Simulation summary

| compound | symmetry | system | method | remark | ¹¹⁵In nuclear quadrupole coupling constant [MHz] | N↑ − N↓ in the atom's Voronoi cell [electrons] |
|---|---|---|---|---|---|---|
| cubic In2O3 | - | Ca_In center, charge 0, spin 1/2, on the In site with 6 O at a mean 2.18 Å, about C1 symmetry, nucleus: In with 6 O at 2.13 to 2.20 Å, 2.16 Å from the atom with the most spin | r²SCAN on HSE06 geometries | a lower, rearranged state exists | -78.3 | -0.008 |
| InGaZnO4 | P2/m | Sn on Ga's site next to interstitial O, Ga and Zn ordered in rows, charge 0, spin 1/2, about C1 symmetry, nucleus: In with 7 O at 2.17 to 2.38 Å, 2.38 Å from the atom with the most spin | DD-PBE0 on HSE06 geometries | this charge is never the stable one | 186 | -0.004 |